1. the aqueous cleavage of the Si-H bond of SiH2(OH)-H by F⁻, 3 further explicit waters, etchant at 1 mol/L, associative path: B3LYP-D4/C-PCM (remark: this method missed its lab check) ΔG at 25 °C from the lower to the upper of the two points defining the ωB97M-V barrier 107.4 kJ mol⁻¹
2. the aqueous cleavage of the Si-H bond of Si(OH)3-H by OH⁻ with N(CH3)4⁺, 3 further explicit waters, etchant at 1 mol/L, its parts already together, associative path: B3LYP-D4/C-PCM (remark: this method missed its lab check; B3LYP-D4 and ωB97M-V disagree, so the saddle may be misplaced) ΔG at 25 °C from the lower to the upper of the two points defining the ωB97M-V barrier 82.6 kJ mol⁻¹
3. wet chemical oxidation of the Si-Si bond of SiF3-SiH2OH (Si cluster model) with aqueous H2O2, 3 further explicit waters, etchant at 1 mol/L, multistep oxidation: B3LYP-D4/C-PCM (remark: this method missed its lab check) ΔG at 25 °C from the lower to the upper of the two points defining the ωB97M-V barrier 29.9 kJ mol⁻¹
4. aqueous cleavage of the Si-O bond of Si-OH at a bridgehead of the cage Si(OSiH2O)3SiH (a cluster model of SiO2) by acid hydrolysis with H3O⁺, 3 further explicit waters, etchant at 1 mol/L, associative path: B3LYP-D4/C-PCM (remark: this method missed its lab check; probably too high, as the hydronium must stay beside the bond) ΔG at 25 °C from the lower to the upper of the two points defining the ωB97M-V barrier 90.5 kJ mol⁻¹
5. the aqueous oxidation of the Si-Si bond of SiH(SiH3)(OH)-SiH3 (a cluster model of silicon) by H2O2 with HF, 3 further explicit waters, etchant at 1 mol/L, its parts already together, one-step oxidation: B3LYP-D4/C-PCM (remark: this method missed its lab check) ΔG at 25 °C from the lower to the upper of the two points defining the ωB97M-V barrier 91.4 kJ mol⁻¹
6. H2F3⁻-induced splitting of the Si–N bond of the water-solvated silicon nitride cluster Si(OH)2F-NHSiH3, 3 further explicit waters, etchant at 1 mol/L, associative path: B3LYP-D4/C-PCM (remark: this method missed its lab check; ωB97M-V's Si-N barriers are far below those from measured etch rates) ΔG at 25 °C from the lower to the upper of the two points defining the ωB97M-V barrier 54.7 kJ mol⁻¹
7. aqueous cleavage of the Si-O bond of SiF-O at a corner of the prism Si6O9, on the edge between its two triangles, whose other corners bear H (a cluster model of SiO2) by water, 3 further explicit waters, in pure water, associative path: B3LYP-D4/C-PCM (remark: this method missed its lab check) ΔG at 25 °C from the lower to the upper of the two points defining the ωB97M-V barrier 54.9 kJ mol⁻¹
8. Si-Si oxidation by H2SO5(aq) at SiHF-Si (edge of H-passivated Si10 cage, Si(100) cluster model), 3 further explicit waters, etchant at 1 mol/L, its parts already together, multistep oxidation: B3LYP-D4/C-PCM (remark: this method missed its lab check) ΔG at 25 °C from the lower to the upper of the two points defining the ωB97M-V barrier 91.6 kJ mol⁻¹
9. aqueous ScCl2(H2O)-NHSc(OH)2(H2O) + HCl reaction (Sc–N cleavage, ScN cluster model), 3 further explicit waters, etchant at 1 mol/L, its parts already together, a path on which the metal first binds the new group: B3LYP-D4/C-PCM (remark: this method missed its lab check; the metal has fewer neighbors than in many solids, so may react far more easily than its film; the metal may hold too few waters; ωB97M-V's barriers on metals are below measured ones; forms with a further bridge, which can be much lower, were left out) ΔG at 25 °C from the lower to the upper of the two points defining the ωB97M-V barrier 69.2 kJ mol⁻¹
10. aqueous Si–O hydrolysis (cluster: Si(OH)F2-OSi(OH)3, model for: SiO2, reagent: H2O, assisting species: NH3), 3 further explicit waters, etchant at 1 mol/L, associative path: B3LYP-D4/C-PCM (remark: this method missed its lab check) ΔG at 25 °C from the lower to the upper of the two points defining the ωB97M-V barrier 48.8 kJ mol⁻¹
11. oxidation in aqueous solution of the Si-Si bond in SiF2-Si on an edge of a ten-silicon-atom cage capped with H, mimicking a (100) face, by CH3C(O)OOH together with HF, 3 further explicit waters, etchant at 1 mol/L, its parts already together, multistep oxidation: B3LYP-D4/C-PCM (remark: this method missed its lab check) ΔG at 25 °C from the lower to the upper of the two points defining the ωB97M-V barrier 47.3 kJ mol⁻¹
12. the aqueous cleavage of the Hf-O bond of Hf(OH)3-OY(OH)2(H2O) (a cluster model of doped or mixed HfO2) by HF2⁻, 3 further explicit waters, etchant at 1 mol/L, a path on which the metal first binds the new group: B3LYP-D4/C-PCM (remark: this method missed its lab check; the metal has fewer neighbors than in many solids, so may react far more easily than its film; the metal may hold too few waters; ωB97M-V's barriers on metals are below measured ones; forms with a further bridge, which can be much lower, were left out) ΔG at 25 °C from the lower to the upper of the two points defining the ωB97M-V barrier 78.0 kJ mol⁻¹